PBEsol on HSE06 geometries run on nitrided 4H-SiC/SiO₂ stack with (0001) and (000-1) interfaces, interstitial H (charge +1; 0.2 Å into the amorphous SiO2 from the interface at the C face (000-1) of 4H-SiC; nearest its centre are H at 0.0 Å, N at 1.0 Å and Si at 2.4 Å) in a stack (remark: atoms' shifts narrowly missed their lab check; one small model of the interface) finished: initial-state C 1s binding-energy shift caused by the defect (one atom 3.1 Å from the defect's centre) = 0.56 eV, initial-state C 1s binding-energy shift caused by the defect (one atom 3.2 Å from the defect's centre) = 0.55 eV, initial-state O 1s binding-energy shift caused by the defect (one atom 3.2 Å from the defect's centre) = 0.43 eV, initial-state N 1s binding-energy shift caused by the defect (one atom 3.2 Å from the defect's centre) = 0.55 eV, initial-state C 1s binding-energy shift caused by the defect (one atom 3.3 Å from the defect's centre) = 0.52 eV, initial-state N 1s binding-energy shift caused by the defect (mean over 2 atoms 3.3 Å from the defect's centre) = 0.55 eV